When an Al atom (in CH3Al; bonded to C, and to N of the surface) of the adsorbed product of the step AlMe2* → AlMe* + Me* (earlier: AlMe3 monomer dissociates at its bond to Me) on bare TiN (100) substrate (adsorbed at a surface density of 0.86 × 10¹⁴ per cm²) is calculated with r2SCAN+rVV10 (remark: the program warned about the relaxation's electronic state; the product may have lower forms), the aluminum–carbon bond length is 2.03 Å, the bond length between adsorbate Al and surface N is 1.93 Å and the vertical distance above the highest heavy atom of the adsorbate-free surface is 1.9 Å.